{"compound": "bixbyite indium sesquioxide", "space_group": "Ia-3, no. 206", "system": "pair made of a nitrogen-on-oxygen substitution and a magnesium-on-indium substitution, charge +2, spin 1, on the In site with 6 O at a mean 2.19 Å, about C1 symmetry, nucleus: In with 5 O at 2.07 to 2.19 Å, 3.07 Å from the atom with the most spin", "method": "DD-PBE0 on HSE06 geometries", "indium-115 quadrupole coupling constant eQV_zz/h [MHz]": -118, "atomic spin population (Voronoi partitioning) [electrons]": 0.001}
{"compound": "InGaZnO4", "space_group": "P2/m", "system": "Li on Zn's site next to Sn on Ga's site, Ga and Zn ordered in rows, charge +1, spin 1/2, about C1 symmetry, nucleus: In with 6 O at 2.15 to 2.24 Å, 4.61 Å from the atom with the most spin", "method": "r2SCAN on HSE06 geometries", "indium-115 quadrupole coupling constant eQV_zz/h [MHz]": 189, "atomic spin population (Voronoi partitioning) [electrons]": -0.001}